First-principles data

We ran AM05 on Ba3GeO in Pm-3m, #221 and found that its arithmetic mean of the Voigt and Reuss shear moduli is 26.87 GPa, its E_VRH is 66.05 GPa, its c11 is 80.64 GPa, its c12 is 20.66 GPa, its c44 is 24.97 GPa and its Poisson's ratio (Voigt–Reuss–Hill average) is 0.229.
We ran EAM (force field) on AlCoTi in I4mm, #107 (remark: doubtful: it relaxed to a cell whose proportions differ from the given one's by over 8%) and found that its K0 is 105 GPa.
We ran r²SCAN+rVV10 on Te-site Sn in hexagonal PdTe (1/16 substitution) and found that its near-Fermi-level density of states (DOS, window half-width ≈ 0.4 eV) is 0.492 states/eV per atom.
When a (010) slab of InAgSeTe in Cc, #9 (film 4.4 angstroms in thickness) is calculated with PET-MAD-S 1.6 (machine-learned potential), the specific surface energy is 0.3 J/m2.
We ran DFT (r2SCAN) on InPt2Ca2 in C2/c, #15 and found that its near-Fermi-level density of states (DOS, window half-width ≈ 0.2 eV) is 0.345 states/eV per atom.
We ran DFT (PBEsol) on a neutral Ni monovacancy (5-fold site) in Ni3RhSr2Sb4 in P-4m2, #115 (periodic cell with 30 atoms) and found that its near-Fermi-level density of states (DOS, window half-width ≈ 0.4 eV) is 0.623 states/eV per atom.
We ran DFT (PBEsol) on a (110) film of Ga2Ba3 (t ≈ 12 Å, outermost Ba atoms replaced with Eu) and found that its E_vac − EF is 2.5 eV.
When ZrAlNb2C3 in Cm is calculated with DFT (PBEsol), the longitudinal sound velocity vl (polycrystalline) is 7.273 km/s, the vt (polycrystal) is 4.109 km/s and the elastic-constant Debye temperature TD is 584.9 K.
We ran hybrid DFT (HSE06) on a neutral Rb monovacancy (site 2 of 2) in Rb2Po3 in Cc, #9 (periodic cell with 30 atoms) (remark: doubtful) and found that its calculated largest spacing between adjacent energy levels near the Fermi level is 0.493 eV and its calculated electronic gap between occupied and empty levels is 0.000 eV.
We ran hybrid DFT (HSE06) on a neutral Pd monovacancy (site 2 of 2) in Pd2F5 in P-1, #2 (periodic cell with 28 atoms) (remark: doubtful: the result may owe much to the strain of another method's geometry) and found that its near-Fermi-level density of states (DOS, window half-width ≈ 0.4 eV) is 0.193 states/eV per atom.
We ran DFT (r2SCAN) on a neutral O monovacancy (next to 1 Ir) in Ir2CaBa3O9 in P-3m1, #164 (periodic cell with 30 atoms) and found that its near-Fermi-level density of states (DOS, window half-width ≈ 0.4 eV) is 0.286 states/eV per atom, its spin polarisation of the electronic states near the Fermi level is -60.12 %, its net spin magnetic moment per cell is 8 μ_B and its largest on-site spin moment is 1.119 μ_B.
We ran SCAN+rVV10 on a neutral Pt monovacancy in PtCaSr in F-43m, #216 (periodic cell with 48 atoms) (remark: doubtful: the moment doesn't fit the electron count, so bands are partly filled on this k-mesh) and found that its net spin magnetic moment per cell is 1.246 μ_B and its largest on-site spin moment is 0.017 μ_B.
We ran DFT-LDA on a (110) slab of CoRhTi4 in P4/mmm, #123 (film 8.5 angstroms in thickness) (remark: doubtful: it includes the strain energy of another functional's geometry) and found that its specific surface energy is 2.5 J/m2.
We ran hybrid DFT (HSE06) on a neutral Nb monovacancy (site 2 of 4) in Nb2CN in P3m1, #156 (supercell size: 32 atoms, reference: pure elements) (remark: doubtful: it includes the strain energy of another functional's geometry) and found that its formation enthalpy is 3.3 eV.
When Co4WNb in F-43m, #216 is calculated with SevenNet-l3i5 (machine-learned potential) (remark: doubtful: the cell and its end members may not have kept one structure), the ΔE_mix vs. Fd-3m NbCo2 and Fd-3m WCo2 is 16.57 meV/atom.
When a (110) slab of L21 InPd2Gd (film 7.1 angstroms in thickness) is calculated with hybrid DFT (HSE06), the calculated energy band gap is 0.0 eV.
When a neutral C monovacancy in Hf4CN3 in C2/m, #12 (supercell size: 48 atoms, reference: pure elements) is calculated with vdW-DF3-opt2 (remark: doubtful: it includes the strain energy of another functional's geometry), the formation enthalpy is 2.2 eV.
We ran SOGGA11 on Ti-site Cu in B2 TiBe (1/32 substitution) (remark: doubtful) and found that its net spin magnetic moment per cell is 0.165 μ_B and its largest on-site spin moment is 0.011 μ_B.
When TaHf3Se8 in P2/m, #10 is calculated with r²SCAN+SOC, the near-Fermi-level density of states (DOS, window half-width ≈ 0.4 eV) is 0.277 states/eV per atom.
We ran hybrid DFT (HSE06) on a neutral Ge vacancy (site 2 of 4) in SnGe7 in P-4m2 (32-atom cell, Ge-rich) (remark: doubtful: it includes the strain energy of another functional's geometry) and found that its formation enthalpy is 2.4 eV.
When a neutral Mo-on-W antisite (next to 4 Mo and 4 W) in MoW2Ta in F-43m, #216 (supercell size: 32 atoms, reference: pure elements) is calculated with r²SCAN+D3(BJ)+SOC, the formation enthalpy is 0.1 eV.
We ran r²SCAN+D4 on S substituting for C (site 6 of 7) in 21R-SiC in R3m (14.3% S) and found that its calculated electronic gap between occupied and empty levels is 0.000 eV.
We ran DFT (r2SCAN) on Zr3TiPd12 in P-3m1 and found that its heat of formation is -0.8 eV/atom.
We ran DFT (PBEsol) on As-site Sn in NiNaAsO4 in R-3, #148 (1/6 substitution) and found that its net spin magnetic moment per cell is 11 μ_B and its largest on-site spin moment is 1.528 μ_B.
We ran hybrid DFT (HSE06) on a neutral S-on-Se antisite (site 2 of 3) in Cd3Zn4S4Se3 in R3m (42-atom cell) and found that its calculated largest spacing between adjacent energy levels near the Fermi level is 2.005 eV and its calculated electronic gap between occupied and empty levels is 2.005 eV.
When Rh-site Ag in In9Rh2Ba in P6/mmm, #191 (1/4 substitution) is calculated with HISS, the near-Fermi-level density of states (DOS, window half-width ≈ 0.4 eV) is 0.288 states/eV per atom.
When a sheet of Mo3S2Se3Te in Cm (2 layers) is calculated with rev-vdW-DF2 (remark: doubtful), the ionization potential is 4.3 eV.
When Te-site Br in ordered PtSe1.5Te0.5 in P2/m, #10 (1/4 substitution) is calculated with MS-PBEl (remark: doubtful: it includes the strain energy of another functional's geometry), the energy of substitution is 1.0 eV.
When a (110) slab of Al4Fe5W in P4/mmm, #123 (film 8.1 angstroms in thickness) is calculated with DFT (r2SCAN), the net magnetic moment μ is 1.1 Bohr magnetons per atom.
When a neutral Ni monovacancy (site 4 of 5) in Ni8PtCoMn2 in P2/m, #10 (periodic cell with 24 atoms) is calculated with DFT (r2SCAN), the near-Fermi-level density of states (DOS, window half-width ≈ 0.4 eV) is 0.812 states/eV per atom, the spin polarisation of the electronic states near the Fermi level is -53.85 %, the net spin magnetic moment per cell is 30.09 μ_B and the largest on-site spin moment is 3.730 μ_B.
When a (11-20) slab of SnInAu2 in R3m, #160 (film 4.0 angstroms in thickness) is calculated with hybrid DFT (HSE06), the E_vac − EF is 4.3 eV.
We ran DFT (r2SCAN) on a (100) slab of Al2Zn2Mg in I4/mmm, #139 (film 7.7 angstroms in thickness) and found that its specific surface energy is 1.1 J/m2.